First-principles data

| Formula | Symmetry | System | Method | Remark | Result | experiment |
|---|---|---|---|---|---|---|
| CrB-type TaB (001) on top of tetragonal NaMgAs (001) | - | - | r2SCAN+rVV10 | - | closest atomic contact across the interface 2.39 Å; interfacial dipole energy 2.46 eV | - |
| rhombohedral LaAlO₃ (011̄2) on top of orthorhombic Rh₂O₃ (100) | - | - | r2SCAN+rVV10 | - | closest atomic contact across the interface 1.99 Å | - |
| Fd-3m Si(111) on Fd-3m C(111) | - | - | r2SCAN+rVV10 with HSE06 band edges | - | valence-band offset (Si minus C) 0.936 eV; conduction-band offset (Si minus C) -3.25 eV | C on Si: Schottky barrier for holes = 0.45 eV (298 K, mechanically exfoliated graphene contact, p-type Si, approximate), Schottky barrier for electrons = 0.55 eV (lightly doped n-type, diode saturation current) |
| Si0.90625Sn0.09375/Si0.59375Ge0.40625 on Si0.78125Ge0.21875(001) | - | - | HSE06 + spin-orbit coupling | - | conduction-band offset (Si₀.₅₉₃₇₅Ge₀.₄₀₆₂₅ minus Si₀.₉₀₆₂₅Sn₀.₀₉₃₇₅) 0.170 eV; valence-band offset (Si₀.₉₀₆₂₅Sn₀.₀₉₃₇₅ minus Si₀.₅₉₃₇₅Ge₀.₄₀₆₂₅) -0.0350 eV; calculated bandgap of Si₀.₉₀₆₂₅Sn₀.₀₉₃₇₅ 0.804 eV; calculated bandgap of Si₀.₅₉₃₇₅Ge₀.₄₀₆₂₅ 0.939 eV | - |
| 1T'-MoTe₂ (001) on top of monoclinic HgCdO₂ (100) | - | - | r2SCAN+rVV10 | - | closest atomic contact across the interface 3.08 Å; interfacial dipole energy -0.190 eV | - |
| BiGaGe10O24 | Cmm2 | - | derived from HSE06 and from an estimate of the branch point (r2SCAN) | - | shifted BPE referenced to the bottom of the conduction band 0.98 eV | - |
| MnTi3N4 | R-3m | - | DFT (r2SCAN) | - | modulus of elasticity in shear 128 GPa; Young modulus 327 GPa | - |
| delafossite PtCoO₂ (0001) on top of cubic ZnS (111)A | - | - | r2SCAN+rVV10 | this method failed a lab check: work of separation | work of separation W_sep 2.50 J m⁻² | - |
| tetragonal CuAlSe₂ (101) on top of hexagonal CuScO₂ (112̄2) | - | - | r2SCAN+rVV10 | - | work of separation W_sep 1.74 J m⁻²; closest atomic contact across the interface 1.75 Å; interfacial dipole energy 1.37 eV | - |
| LuOI homobilayer | - | - | r2SCAN+rVV10 | this method failed a lab check: normal stiffness | normal stiffness 39.1 GPa/nm | - |
| Hf2V2C3 | R-3m | - | DFT (r2SCAN) | - | formation energy from the elements -0.73 eV/atom | - |
| α-V₂C (010) deposited on trigonal CaCd₂As₂ (0001) | - | - | r2SCAN+rVV10 with HSE06 band edges | this method failed a lab check: a barrier's change between two metals on one substrate | Schottky barrier Φn 0.166 eV; Schottky barrier Φp 0.739 eV | - |
| rock-salt MgO (100)/tetragonal BaO₂ (001) | - | - | r2SCAN+rVV10 with HSE06 band edges | - | valence-band offset (MgO minus BaO₂) -0.601 eV; conduction-band offset (MgO minus BaO₂) 2.24 eV | - |
| B8 Si1 Ta2 Zr3 | P6̄m2 | (101̄3) slab | DFT (r2SCAN) | - | γ_surf 2.97 J m⁻² | - |
| hexagonal Ru (0001) on top of tetragonal CuAl₂ (110) | - | - | r2SCAN+rVV10 | - | work of separation W_sep 4.91 J m⁻²; closest atomic contact across the interface 2.51 Å; contact potential difference Φ(Ru) − Φ(CuAl₂) 0.480 eV | - |
| ZrH3 | Pm-3n | - | DFT (r2SCAN) | - | V/N 7.1 Å³ per atom | - |